- LaHg2 (P6/mmm), (11-20) surface, 12.5 Å film: DFT (PBEsol) average DOS within approximately ±0.2 eV of the Fermi level 0.881 states/eV per atom
- Fe3Co3NiPd2 (P31m), (10-10) surface, 15.4 Å film: DFT (PBEsol) (remark: doubtful) net spin moment 1.62 Bohr magnetons per atom
- ZrTiN2 (R-3m), (11-20) surface, 7.8 Å film: DFT (PBEsol) average DOS within approximately ±0.2 eV of the Fermi level 0.448 states/eV per atom
- MgCdSn2O6 (R3), vanadium incorporated on the Sn sublattice (site 1 of 2), 1 in 8: DFT (PBEsol) energy of substitution -1.49 eV
- CdZn3Se3Te (Cm), Sb substituting for Zn (site 1 of 3), 16.7% Sb: DFT (PBEsol) a 15.94 Å, b-axis length 4.147 Å, c lattice constant 7.247 Å, ⟨d⟩ from the doped site to its 4 NNs 2.862 Å, ΔV/V (per-atom volumes) 3.844 %
- AuIn2 (Fm-3m), (111) surface, 7.5 Å film: DFT (PBE) (remark: doubtful: it includes the strain energy of another functional's geometry) surface energy σ 0.46 J m⁻²
- orthorhombic NiGe (Pnma): DFT-LDA average DOS within approximately ±0.2 eV of the Fermi level 0.304 states/eV per atom
- Pt2GeSi (Pmc21), neutral point defect Ge_i, 32-atom cell: DFT (PBE) average DOS within approximately ±0.4 eV of the Fermi level 0.282 states/eV per atom